DFT results

bixbyite diindium trioxide, sulfur atom occupying an oxygen lattice site, charge +1, spin 1/2, about C1 symmetry, nucleus: In with 5 O at 2.09 to 2.22 Å and 1 S at 2.81 Å, 2.81 Å from the atom with the most spin / DD-PBE0 on HSE06 geometries (remark: this charge is never the stable one) / ¹¹⁵In nuclear quadrupole coupling constant -129 MHz / spin-up minus spin-down electron count in the atom's Voronoi cell 0.018 electrons